crystal	symmetry	method	result
Na2ZrSnSe4	P2/m	r2SCAN+rVV10	interband imaginary permittivity ε″ at 3 eV 7.0; interband imaginary permittivity ε″ at 5 eV 10
RhPdSn4	P4/mmm	r²SCAN	interband imaginary permittivity ε″ at 0.5 eV 24; interband imaginary permittivity ε″ at 0.75 eV 14; interband imaginary permittivity ε″ at 1 eV 15; interband imaginary permittivity ε″ at 1.25 eV 18; interband imaginary permittivity ε″ at 1.5 eV 21; interband imaginary permittivity ε″ at 2 eV 23
intermetallic ScAgAuIn	F4̄3m	r²SCAN	interband imaginary permittivity ε″ at 3 eV 11; interband imaginary permittivity ε″ at 5 eV 10
intermetallic BaPdAgAu	R3m	r²SCAN	interband imaginary permittivity ε″ at 0.5 eV 61; interband imaginary permittivity ε″ at 0.75 eV 18; interband imaginary permittivity ε″ at 1 eV 9.9; interband imaginary permittivity ε″ at 1.25 eV 7.8; interband imaginary permittivity ε″ at 1.5 eV 7.7; interband imaginary permittivity ε″ at 2 eV 7.2
scandium platinum gallium germanide (Sc₂Pt₄GaGe)	Amm2	r²SCAN	interband imaginary permittivity ε″ at 3 eV 14; interband imaginary permittivity ε″ at 5 eV 10
intermetallic CaPt₂Sn₂	P4/nmm	r²SCAN	interband imaginary permittivity ε″ at 3 eV 5.5; interband imaginary permittivity ε″ at 5 eV 6.6
intermetallic Sc₂CoIr	P4/mmm	r²SCAN	interband imaginary permittivity ε″ at 3 eV 15; interband imaginary permittivity ε″ at 5 eV 14
Zr₄C₂Te	R3̄m	r²SCAN	interband imaginary permittivity ε″ at 0.5 eV 16; interband imaginary permittivity ε″ at 0.75 eV 39; interband imaginary permittivity ε″ at 1 eV 39; interband imaginary permittivity ε″ at 1.25 eV 34; interband imaginary permittivity ε″ at 1.5 eV 23; interband imaginary permittivity ε″ at 2 eV 12
intermetallic MnCoNi₂	P4/mmm	r²SCAN	interband imaginary permittivity ε″ at 3 eV 15; interband imaginary permittivity ε″ at 5 eV 6.2
intermetallic Ti₃Ir₂Ga	P4/mmm	r²SCAN	interband imaginary permittivity ε″ at 0.5 eV 43; interband imaginary permittivity ε″ at 0.75 eV 36; interband imaginary permittivity ε″ at 1 eV 25; interband imaginary permittivity ε″ at 1.25 eV 22; interband imaginary permittivity ε″ at 1.5 eV 21; interband imaginary permittivity ε″ at 2 eV 27
intermetallic YPd₄Cu₃	P4/mmm	r²SCAN	interband imaginary permittivity ε″ at 0.5 eV 69; interband imaginary permittivity ε″ at 0.75 eV 34; interband imaginary permittivity ε″ at 1 eV 19; interband imaginary permittivity ε″ at 1.25 eV 15; interband imaginary permittivity ε″ at 1.5 eV 22; interband imaginary permittivity ε″ at 2 eV 26
cobalt zinc silicide (Co₂ZnSi)	Fm3̄m	r²SCAN	interband imaginary permittivity ε″ at 3 eV 8.4; interband imaginary permittivity ε″ at 5 eV 12